Relaxed structures from a DFT study of the reaction CH3* + H* → CH4(g) (recombinative desorption) at two top atoms that face each other across a trough (Ge-CH3 and Sn-H) on otherwise H-covered Ge(110)

They can include metastable forms and reference structures, such as a clean host or a free molecule. Learned potentials proposed many of the starting structures, and made any amorphous part.

A slab (CGe59H26Sn), relaxed in r2SCAN+rVV10 with the first 24 atoms held:
87
Lattice="12.0007 0 0 0 11.3144 0 0 0 27.5" pbc="T T F"
H 0 0.889 6
H 4 0.889 6
H 8.001 0.889 6
H 2 3.354 6
H 6 3.354 6
H 10.001 3.354 6
H 0 6.546 6
H 4 6.546 6
H 8.001 6.546 6
H 2 9.011 6
H 6 9.011 6
H 10.001 9.011 6
Ge 0 0 7.257
Ge 4 0 7.257
Ge 8.001 0 7.257
Ge 2 4.243 7.257
Ge 6 4.243 7.257
Ge 10.001 4.243 7.257
Ge 0 5.657 7.257
Ge 4 5.657 7.257
Ge 8.001 5.657 7.257
Ge 2 9.9 7.257
Ge 6 9.9 7.257
Ge 10.001 9.9 7.257
Ge 0.002 1.412 9.241
Ge 3.998 1.411 9.242
Ge 7.999 1.413 9.234
Ge 2.001 2.827 9.237
Ge 5.999 2.825 9.232
Ge 10 2.824 9.233
Ge 0.003 7.074 9.234
Ge 3.998 7.072 9.241
Ge 7.999 7.081 9.23
Ge 2.001 8.489 9.242
Ge 5.997 8.486 9.236
Ge 10.003 8.484 9.233
Ge 2.002 4.24 11.229
Ge 6.004 4.25 11.213
Ge 9.992 4.257 11.209
Ge 4.002 5.656 11.235
Ge 7.997 5.672 11.219
Ge 11.999 5.654 11.22
Ge 2 9.89 11.248
Ge 5.999 9.896 11.231
Ge 10.001 9.896 11.225
Ge 0 11.31 11.236
Ge 3.999 11.308 11.238
Ge 8.002 11.31 11.222
Ge 4.012 1.419 13.223
Ge 8.007 1.426 13.198
Ge 11.981 1.437 13.208
Ge 2.001 2.822 13.221
Ge 6.008 2.832 13.194
Ge 9.993 2.855 13.199
Ge 4.005 7.047 13.248
Ge 7.999 7.078 13.221
Ge 11.995 7.056 13.217
Ge 2.001 8.451 13.233
Ge 5.993 8.485 13.228
Ge 10.005 8.486 13.22
Ge 8.007 0.01 15.17
Ge 11.872 0.105 15.235
Ge 2.01 4.248 15.189
Ge 6.001 4.242 15.17
Ge 9.994 4.261 15.188
Ge 0.003 5.628 15.19
Ge 4.01 5.637 15.247
Ge 7.993 5.639 15.184
Ge 6.04 9.937 15.184
Ge 9.973 9.93 15.182
Ge 4.113 0.077 15.255
Sn 1.976 9.934 15.394
H 8.01 0.9 16.427
H 11.737 1.05 16.442
H 1.988 3.349 16.444
H 6.03 3.343 16.423
H 9.984 3.352 16.432
H 0.004 6.536 16.437
H 7.984 6.534 16.44
H 9.981 9.051 16.447
H 4.245 1.03 16.457
H 6.077 9.063 16.453
H 4.098 7.748 16.716
H 1.917 8.949 16.806
C 4.049 6.682 16.926
H 4.927 6.395 17.504
H 3.149 6.478 17.506

A slab (Ge59H22Sn), relaxed in r2SCAN+rVV10 with the first 24 atoms held:
82
Lattice="12.0007 0 0 0 11.3144 0 0 0 27.5" pbc="T T F"
H 0 0.889 6
H 4 0.889 6
H 8.001 0.889 6
H 2 3.354 6
H 6 3.354 6
H 10.001 3.354 6
H 0 6.546 6
H 4 6.546 6
H 8.001 6.546 6
H 2 9.011 6
H 6 9.011 6
H 10.001 9.011 6
Ge 0 0 7.257
Ge 4 0 7.257
Ge 8.001 0 7.257
Ge 2 4.243 7.257
Ge 6 4.243 7.257
Ge 10.001 4.243 7.257
Ge 0 5.657 7.257
Ge 4 5.657 7.257
Ge 8.001 5.657 7.257
Ge 2 9.9 7.257
Ge 6 9.9 7.257
Ge 10.001 9.9 7.257
Ge 3.999 1.407 9.247
Ge 8.005 1.412 9.237
Ge 11.997 1.408 9.245
Ge 1.999 2.817 9.228
Ge 6 2.818 9.229
Ge 10.002 2.825 9.234
Ge 0.002 7.072 9.235
Ge 3.996 7.088 9.227
Ge 8.003 7.074 9.236
Ge 1.995 8.495 9.248
Ge 6.004 8.488 9.236
Ge 10.003 8.489 9.24
Ge 0.011 0 11.243
Ge 7.999 0.002 11.228
Ge 1.987 4.232 11.223
Ge 6.011 4.24 11.22
Ge 10.004 4.232 11.228
Ge 3.998 5.626 11.194
Ge 8.011 5.656 11.227
Ge 11.994 5.656 11.225
Ge 6.001 9.901 11.227
Ge 10.005 9.896 11.241
Ge 3.991 11.304 11.239
Ge 1.994 9.881 11.265
Ge 8.014 1.405 13.235
Ge 2.003 2.778 13.185
Ge 5.981 2.794 13.185
Ge 10.017 2.809 13.216
Ge 0.027 7.083 13.201
Ge 3.969 7.146 13.156
Ge 8.008 7.082 13.209
Ge 6.016 8.501 13.226
Ge 10.015 8.491 13.241
Ge 3.997 1.363 13.27
Ge 11.993 1.358 13.282
Ge 1.977 8.559 13.33
Ge 3.989 5.489 14.897
Ge 1.955 4.237 15.185
Ge 6.033 4.25 15.186
Ge 9.999 4.238 15.185
Ge 8.021 5.652 15.179
Ge 11.976 5.653 15.174
Ge 5.991 9.944 15.189
Ge 10.021 9.939 15.201
Ge 8.007 11.279 15.193
Ge 0.048 11.279 15.297
Ge 3.97 11.288 15.281
Sn 2.022 9.558 15.824
H 8.001 0.879 16.434
H 4.244 0.986 16.42
H 11.775 0.98 16.433
H 2.067 3.347 16.434
H 5.934 3.364 16.439
H 0.006 6.515 16.448
H 6.033 8.992 16.404
H 9.964 9.006 16.429
H 9.993 3.366 16.453
H 8.001 6.516 16.452

A slab (Ge59H22Sn), relaxed in r2SCAN+rVV10 with the first 24 atoms held:
82
Lattice="12.0007 0 0 0 11.3144 0 0 0 27.5" pbc="T T F"
H 0 0.889 6
H 4 0.889 6
H 8.001 0.889 6
H 2 3.354 6
H 6 3.354 6
H 10.001 3.354 6
H 0 6.546 6
H 4 6.546 6
H 8.001 6.546 6
H 2 9.011 6
H 6 9.011 6
H 10.001 9.011 6
Ge 0 0 7.257
Ge 4 0 7.257
Ge 8.001 0 7.257
Ge 2 4.243 7.257
Ge 6 4.243 7.257
Ge 10.001 4.243 7.257
Ge 0 5.657 7.257
Ge 4 5.657 7.257
Ge 8.001 5.657 7.257
Ge 2 9.9 7.257
Ge 6 9.9 7.257
Ge 10.001 9.9 7.257
Ge 0.002 1.42 9.236
Ge 4.001 1.422 9.234
Ge 7.999 1.413 9.234
Ge 2 2.831 9.242
Ge 6.006 2.828 9.238
Ge 9.995 2.825 9.235
Ge 4.004 7.068 9.241
Ge 8 7.075 9.238
Ge 11.997 7.072 9.236
Ge 2.003 8.475 9.229
Ge 5.999 8.488 9.236
Ge 10 8.49 9.239
Ge 4.013 0.006 11.234
Ge 7.992 0.017 11.237
Ge 11.995 0.006 11.24
Ge 2.01 4.245 11.233
Ge 5.999 4.244 11.224
Ge 9.995 4.244 11.218
Ge 11.997 5.647 11.217
Ge 4.011 5.662 11.238
Ge 7.997 5.67 11.236
Ge 2.004 9.921 11.211
Ge 6.006 9.898 11.232
Ge 9.991 9.911 11.232
Ge 2.034 8.358 13.134
Ge 0.012 1.468 13.204
Ge 4.01 1.476 13.19
Ge 7.982 1.451 13.222
Ge 9.983 2.859 13.233
Ge 11.976 7.041 13.215
Ge 7.993 7.075 13.239
Ge 5.97 8.467 13.207
Ge 10 8.483 13.211
Ge 2.012 2.889 13.276
Ge 6.008 2.91 13.272
Ge 4.032 6.963 13.308
Sn 2.027 10.053 15.093
Ge 8.003 0.01 15.18
Ge 4.191 0.113 15.244
Ge 9.989 4.289 15.204
Ge 2.116 4.361 15.233
Ge 5.876 4.372 15.243
Ge 0.025 5.624 15.196
Ge 7.965 5.641 15.21
Ge 6.059 9.901 15.177
Ge 9.956 9.912 15.182
Ge 11.845 0.096 15.253
Ge 3.983 5.958 15.571
H 1.983 3.392 16.433
H 6.015 3.399 16.438
H 9.988 3.365 16.438
H 8.027 6.579 16.434
H 11.982 6.598 16.395
H 8.003 0.874 16.454
H 11.81 1.028 16.474
H 4.217 1.05 16.461
H 6.03 9.05 16.457
H 9.972 9.051 16.457

A slab (Ge59H24Sn), relaxed in r2SCAN+rVV10 with the first 24 atoms held:
84
Lattice="12.0007 0 0 0 11.3144 0 0 0 27.5" pbc="T T F"
H 0 0.889 6
H 4 0.889 6
H 8.001 0.889 6
H 2 3.354 6
H 6 3.354 6
H 10.001 3.354 6
H 0 6.546 6
H 4 6.546 6
H 8.001 6.546 6
H 2 9.011 6
H 6 9.011 6
H 10.001 9.011 6
Ge 0 0 7.257
Ge 4 0 7.257
Ge 8.001 0 7.257
Ge 2 4.243 7.257
Ge 6 4.243 7.257
Ge 10.001 4.243 7.257
Ge 0 5.657 7.257
Ge 4 5.657 7.257
Ge 8.001 5.657 7.257
Ge 2 9.9 7.257
Ge 6 9.9 7.257
Ge 10.001 9.9 7.257
Ge 0.002 1.413 9.241
Ge 3.999 1.413 9.241
Ge 8.001 1.414 9.234
Ge 2 2.826 9.237
Ge 6.001 2.824 9.233
Ge 10 2.824 9.233
Ge 0.002 7.074 9.235
Ge 3.998 7.074 9.235
Ge 8.001 7.079 9.231
Ge 2 8.489 9.241
Ge 5.998 8.486 9.235
Ge 10.003 8.486 9.235
Ge 8 0.002 11.226
Ge 2 4.238 11.23
Ge 6.007 4.248 11.215
Ge 9.994 4.248 11.215
Ge 4.003 5.651 11.219
Ge 8 5.669 11.221
Ge 11.997 5.651 11.219
Ge 2 9.895 11.244
Ge 6.001 9.901 11.227
Ge 10 9.901 11.227
Ge 0 11.313 11.239
Ge 4 11.313 11.239
Ge 4.013 1.428 13.224
Ge 8 1.423 13.213
Ge 11.987 1.428 13.224
Ge 2 2.826 13.228
Ge 6.007 2.844 13.209
Ge 9.993 2.844 13.209
Ge 4.006 7.057 13.212
Ge 8 7.078 13.218
Ge 11.995 7.057 13.212
Ge 2 8.453 13.222
Ge 5.996 8.487 13.219
Ge 10.005 8.487 13.219
Ge 4.115 0.079 15.248
Ge 11.885 0.079 15.248
Ge 2 4.26 15.197
Ge 6.007 4.261 15.189
Ge 9.993 4.261 15.189
Ge 4.004 5.638 15.191
Ge 11.996 5.638 15.191
Ge 8 5.651 15.19
Ge 6.026 9.921 15.187
Ge 9.974 9.921 15.187
Ge 8 11.306 15.181
Sn 2 9.91 15.398
H 8 0.881 16.439
H 6.015 3.36 16.439
H 9.985 3.36 16.439
H 4.006 6.544 16.437
H 8 6.547 16.443
H 11.994 6.544 16.437
H 6.022 9.032 16.445
H 9.978 9.032 16.445
H 4.247 1.026 16.455
H 11.753 1.026 16.455
H 1.999 3.362 16.45
H 2 8.902 16.794

A slab (Ge59H22Sn), relaxed in r2SCAN+rVV10 with the first 24 atoms held:
82
Lattice="12.0007 0 0 0 11.3144 0 0 0 27.5" pbc="T T F"
H 0 0.889 6
H 4 0.889 6
H 8.001 0.889 6
H 2 3.354 6
H 6 3.354 6
H 10.001 3.354 6
H 0 6.546 6
H 4 6.546 6
H 8.001 6.546 6
H 2 9.011 6
H 6 9.011 6
H 10.001 9.011 6
Ge 0 0 7.257
Ge 4 0 7.257
Ge 8.001 0 7.257
Ge 2 4.243 7.257
Ge 6 4.243 7.257
Ge 10.001 4.243 7.257
Ge 0 5.657 7.257
Ge 4 5.657 7.257
Ge 8.001 5.657 7.257
Ge 2 9.9 7.257
Ge 6 9.9 7.257
Ge 10.001 9.9 7.257
Ge 0 1.413 9.242
Ge 3.999 1.413 9.242
Ge 8.001 1.413 9.235
Ge 2 2.824 9.237
Ge 6.002 2.823 9.234
Ge 9.999 2.824 9.234
Ge 0.001 7.073 9.235
Ge 3.999 7.077 9.232
Ge 8.001 7.077 9.234
Ge 2 8.487 9.239
Ge 6 8.487 9.236
Ge 10.002 8.488 9.238
Ge 0 -0.001 11.241
Ge 4.001 -0.001 11.241
Ge 7.998 0.005 11.229
Ge 1.999 4.237 11.231
Ge 6.006 4.246 11.221
Ge 9.997 4.241 11.219
Ge 4.003 5.645 11.214
Ge 11.996 5.65 11.219
Ge 8.003 5.665 11.226
Ge 1.999 9.902 11.24
Ge 6.002 9.901 11.228
Ge 9.998 9.9 11.232
Ge 4.007 1.423 13.233
Ge 8.001 1.423 13.222
Ge 11.995 1.413 13.238
Ge 2.001 2.826 13.232
Ge 6.001 2.847 13.221
Ge 9.998 2.836 13.218
Ge 4.001 7.065 13.213
Ge 8.001 7.078 13.219
Ge 11.998 7.058 13.207
Ge 2 8.457 13.227
Ge 5.997 8.487 13.216
Ge 10.006 8.486 13.222
Ge 2.005 4.278 15.208
Ge 5.989 4.288 15.21
Ge 9.993 4.261 15.192
Ge 11.992 5.642 15.186
Ge 3.991 5.683 15.216
Ge 8.001 5.653 15.192
Ge 6.029 9.921 15.183
Ge 9.981 9.919 15.19
Ge 8.005 11.302 15.183
Ge 11.919 0.043 15.269
Ge 4.097 0.053 15.261
Sn 2.015 9.813 15.483
H 8.003 0.878 16.44
H 9.987 3.364 16.444
H 8.019 6.554 16.441
H 11.987 6.562 16.423
H 6.036 9.017 16.431
H 9.962 9.021 16.442
H 4.259 1.015 16.454
H 11.753 1.008 16.459
H 1.995 3.369 16.453
H 6.01 3.375 16.45

A slab (CGe59H28Sn), relaxed in r2SCAN+rVV10 with the first 24 atoms held:
89
Lattice="12.0007 0 0 0 11.3144 0 0 0 27.5" pbc="T T F"
H 0 0.889 6
H 4 0.889 6
H 8.001 0.889 6
H 2 3.354 6
H 6 3.354 6
H 10.001 3.354 6
H 0 6.546 6
H 4 6.546 6
H 8.001 6.546 6
H 2 9.011 6
H 6 9.011 6
H 10.001 9.011 6
Ge 0 0 7.257
Ge 4 0 7.257
Ge 8.001 0 7.257
Ge 2 4.243 7.257
Ge 6 4.243 7.257
Ge 10.001 4.243 7.257
Ge 0 5.657 7.257
Ge 4 5.657 7.257
Ge 8.001 5.657 7.257
Ge 2 9.9 7.257
Ge 6 9.9 7.257
Ge 10.001 9.9 7.257
Ge 0.001 1.413 9.24
Ge 3.998 1.413 9.242
Ge 8 1.414 9.234
Ge 2 2.826 9.237
Ge 6.001 2.824 9.234
Ge 9.999 2.824 9.233
Ge 0.002 7.073 9.236
Ge 3.998 7.074 9.235
Ge 7.999 7.079 9.231
Ge 2 8.489 9.24
Ge 5.998 8.486 9.235
Ge 10.002 8.486 9.235
Ge -0.001 0 11.237
Ge 3.999 -0.001 11.24
Ge 7.999 0.003 11.227
Ge 2 4.237 11.23
Ge 6.005 4.247 11.218
Ge 9.992 4.249 11.215
Ge 11.997 5.65 11.22
Ge 4.003 5.651 11.22
Ge 7.998 5.669 11.221
Ge 1.999 9.896 11.242
Ge 5.999 9.901 11.225
Ge 9.999 9.901 11.227
Ge 4.011 1.421 13.232
Ge 7.999 1.423 13.216
Ge 11.985 1.431 13.22
Ge 2 2.825 13.229
Ge 6.003 2.842 13.213
Ge 9.991 2.846 13.209
Ge 4.003 7.059 13.212
Ge 7.998 7.08 13.217
Ge 11.994 7.056 13.212
Ge 1.997 8.455 13.22
Ge 5.994 8.489 13.216
Ge 10.004 8.487 13.218
Ge 11.882 0.083 15.242
Ge 1.998 4.26 15.197
Ge 6.004 4.263 15.192
Ge 9.992 4.263 15.19
Ge 4.001 5.641 15.191
Ge 11.995 5.639 15.193
Ge 7.997 5.653 15.189
Ge 6.029 9.916 15.187
Ge 9.974 9.921 15.186
Ge 7.999 11.305 15.182
Ge 4.114 0.07 15.258
Sn 1.992 9.908 15.398
H 7.997 0.879 16.441
H 11.748 1.03 16.449
H 6.012 3.366 16.444
H 9.98 3.363 16.439
H 7.995 6.548 16.444
H 11.996 6.544 16.44
H 3.999 6.55 16.435
H 6.036 9.017 16.436
H 9.985 9.034 16.445
H 4.247 1.021 16.462
H 2.001 3.364 16.451
H 1.956 8.884 16.782
H 3.918 9.19 18.358
H 5.094 7.891 18.642
C 4.538 8.703 19.107
H 5.233 9.426 19.528
H 3.905 8.303 19.897

A slab (CGe59H26Sn), relaxed in r2SCAN+rVV10 with the first 24 atoms held:
87
Lattice="12.0007 0 0 0 11.3144 0 0 0 27.5" pbc="T T F"
H 0 0.889 6
H 4 0.889 6
H 8.001 0.889 6
H 2 3.354 6
H 6 3.354 6
H 10.001 3.354 6
H 0 6.546 6
H 4 6.546 6
H 8.001 6.546 6
H 2 9.011 6
H 6 9.011 6
H 10.001 9.011 6
Ge 0 0 7.257
Ge 4 0 7.257
Ge 8.001 0 7.257
Ge 2 4.243 7.257
Ge 6 4.243 7.257
Ge 10.001 4.243 7.257
Ge 0 5.657 7.257
Ge 4 5.657 7.257
Ge 8.001 5.657 7.257
Ge 2 9.9 7.257
Ge 6 9.9 7.257
Ge 10.001 9.9 7.257
Ge 0 1.413 9.241
Ge 4 1.414 9.242
Ge 8.001 1.414 9.234
Ge 2 2.824 9.237
Ge 6.002 2.824 9.235
Ge 9.999 2.824 9.234
Ge 0.001 7.073 9.235
Ge 3.999 7.077 9.232
Ge 8.001 7.076 9.234
Ge 2 8.487 9.239
Ge 6 8.487 9.235
Ge 10.002 8.488 9.238
Ge 0 0 11.241
Ge 4.001 0 11.242
Ge 7.999 0.006 11.228
Ge 2 4.237 11.232
Ge 6.005 4.246 11.223
Ge 9.998 4.242 11.219
Ge 4.003 5.646 11.214
Ge 11.996 5.65 11.219
Ge 8.003 5.665 11.227
Ge 1.999 9.903 11.238
Ge 6.003 9.902 11.226
Ge 9.998 9.9 11.232
Ge 4.007 1.422 13.236
Ge 8.002 1.426 13.22
Ge 11.995 1.416 13.236
Ge 2.002 2.826 13.234
Ge 6.001 2.848 13.224
Ge 9.997 2.84 13.22
Ge 4.002 7.066 13.212
Ge 8.001 7.079 13.22
Ge 11.998 7.059 13.207
Ge 2 8.458 13.225
Ge 5.998 8.489 13.213
Ge 10.006 8.487 13.222
Ge 2.006 4.28 15.209
Ge 5.987 4.29 15.211
Ge 9.992 4.264 15.194
Ge 11.993 5.644 15.188
Ge 3.99 5.687 15.214
Ge 7.999 5.656 15.195
Ge 6.034 9.919 15.181
Ge 9.979 9.921 15.189
Ge 8.006 11.306 15.181
Ge 4.102 0.05 15.265
Ge 11.915 0.049 15.268
Sn 2.011 9.82 15.476
H 8.003 0.881 16.439
H 9.986 3.367 16.446
H 8.014 6.558 16.444
H 11.989 6.565 16.424
H 6.054 9.011 16.423
H 9.96 9.025 16.442
H 4.264 1.012 16.458
H 11.75 1.013 16.459
H 1.998 3.372 16.455
H 6.005 3.38 16.454
H 3.863 8.491 18.035
H 5.008 7.156 18.267
C 4.492 7.978 18.762
H 5.223 8.675 19.166
H 3.873 7.589 19.567
